Calculated properties

When a (11-1)-oriented surface of YBiO4 (P2/c) is calculated with DFT (r2SCAN), the E_surf is 0.88 J m-2.

When a (110)-oriented surface of ScHfN2 (P4/nmm) is calculated with DFT (r2SCAN), the E_surf is 1.59 J m-2.

We ran DFT (r2SCAN) on a (01-18)-oriented surface of Sc2PtB3C3Bi (R3) and found that its E_surf is 1.60 J m-2.

We ran r2SCAN+D4 on the (130) surface of GeTe (Cmc21) and found that its E_surf is 0.28 J m-2.

When a (301)-oriented surface of Pd5Zn2In2 (P4/mmm) is calculated with DFT (r2SCAN), the E_surf is 1.09 J m-2.

We ran DFT (r2SCAN) on the (001) surface of ScZrNi4B4C2 (P4mm) (no spin) and found that its E_surf is 2.02 J m-2.

We ran r2SCAN+rVV10 on a (201)-oriented surface of Ti2Co2SnTe (P-4m2) (no spin) (remark: may be polar) and found that its E_surf is 2.18 J m-2.

When the (100) surface of MgTiSb2O8 (Cmm2) is calculated with DFT (r2SCAN), the E_surf is 0.81 J m-2.

We ran DFT (r2SCAN) on a (0001)-oriented surface of Fe2Al3Ti5N10 (P3m1) and found that its E_surf is 1.49 J m-2.

When a (001)-oriented surface of In2TiSe5 (P-1) is calculated with r2SCAN+rVV10, the E_surf is 0.31 J m-2.

When a (301)-oriented surface of delta-GeS2 (I41/acd) is calculated with r2SCAN+rVV10 (remark: may be polar), the E_surf is 0.63 J m-2.

We ran DFT (r2SCAN) on a (01-12)-oriented surface of Co7Pt6 (R-3m) and found that its E_surf is 2.00 J m-2.

We ran r2SCAN+rVV10 on a (101)-oriented surface of Ag2HgGeS4 (I-4) and found that its E_surf is 0.44 J m-2.

When the (210) surface of WTc3 (P42/mmc) is calculated with DFT (r2SCAN), the E_surf is 3.14 J m-2.

When the (100) surface of CdZnO2 (Pmc21) is calculated with DFT (r2SCAN), the E_surf is 0.94 J m-2.

When a (221)-oriented surface of Y3InTe6 (Cmc21) is calculated with DFT (r2SCAN), the E_surf is 0.37 J m-2.

We ran DFT (r2SCAN) on the (105) surface of Au2InGaTe4 (I-4) and found that its E_surf is 0.19 J m-2.

We ran DFT (r2SCAN) on a (116)-oriented surface of chalcopyrite ZnSnAs2 and found that its E_surf is 0.74 J m-2.

When a (10-1)-oriented surface of Tl2LuSc5Te10 (C2/m) is calculated with DFT (r2SCAN), the E_surf is 0.33 J m-2.

When a (11-20)-oriented surface of V2Mo6MnFe (R3m) is calculated with DFT (r2SCAN), the E_surf is 2.70 J m-2.

When the (311) surface of VWTc2 (Fm-3m) is calculated with DFT (PBEsol), the E_surf is 3.48 J m-2.

We ran r2SCAN+rVV10 on the (110) surface of TiSb2O5 (C2/c) and found that its E_surf is 0.31 J m-2.

When a (120)-oriented surface of HgGa2SiP4 (Pmn21) is calculated with DFT (r2SCAN), the E_surf is 0.68 J m-2.

When a (0001)-oriented surface of Na2In3Ge3 (P63cm) is calculated with DFT (r2SCAN), the E_surf is 0.52 J m-2.

When the (110) surface of CsLiYTe3 (Cmcm) is calculated with r2SCAN+rVV10, the E_surf is 0.26 J m-2.

When the (001) surface of Zr2Si3 (I-4m2) is calculated with DFT (r2SCAN), the E_surf is 1.80 J m-2.

We ran DFT (r2SCAN) on a (001)-oriented surface of LuCuZnAs2 (Pnma) (remark: perhaps lowered by a distortion) and found that its E_surf is 0.69 J m-2.

When a (111)-oriented surface of Hf3Sb2O9 (C2) is calculated with DFT (r2SCAN), the E_surf is 0.62 J m-2.

We ran r2SCAN+rVV10 on a (100)-oriented surface of ordered In2Zr0.5Ti0.5Se5 (P1) and found that its E_surf is 0.42 J m-2.

We ran DFT (r2SCAN) on a (112)-oriented surface of CsRb2Hf3Ge3TaO16 (Cm) and found that its E_surf is 0.85 J m-2.

When a (10-11)-oriented surface of Hf4GeN3 (P63/mmc) is calculated with r2SCAN+rVV10, the E_surf is 2.25 J m-2.

When the (111) surface of SiPF7 (Pmn21) is calculated with r2SCAN+rVV10, the E_surf is 0.11 J m-2.